[r2SCAN+rVV10//rev-vdW-DF2] reaction Ru(Me-amd)* → Ru(CH3NC(CH3)NCH2)* + H* on Ru(0001), Me-amd: N,N'-dimethylacetamidinate (remark: the same calculation in rev-vdW-DF2 missed its lab check): activation barrier from the adsorbed reactant = 0.25 eV
[r2SCAN meta-GGA] gadolinium-doped Al0.67Sc0.33N, rocksalt phase, doping level 2.08% of cation sites, zero stress, one Al31Sc16GdN48 special quasirandom structure (SQS) (remark: not checked against measurements): lattice constant a = 4.246 Å